1. Y adsorbed on free-standing single-layer 2H-WS₂: rev-vdW-DF2 (remark: such values missed their lab check) transition level above valence band (+2/+1) -0.01 eV, transition level below conduction band (+2/+1) 1.87 eV, transition level relative to the vacuum level (+2/+1) -5.94 eV